Calculated properties

crystal; system; method; remark; gain of s electrons in the atom's sphere (relative to the same atom without the defect)
underdense amorphous InGaZnO4 of density 5.53 g/cm³; "In atom (with a share of the trapped electrons; neighbours O at 2.07, 2.28, 2.29 and 2.37 Å; nearest metal Zn at 2.73 Å; 2.83 Å from the defect) at interstitial H (charge -1; as a hydroxyl; nearest metals Zn at 2.4 Å, Ga at 2.4 Å, Ga at 2.5 Å, Ga at 2.6 Å and In at 2.7 Å)"; r2SCAN; "a learned potential made the glass; metals trap two of the electrons, and in HSE06 such forms are almost never as stable as charge +1; includes a lasting rearrangement of the glass"; 0.15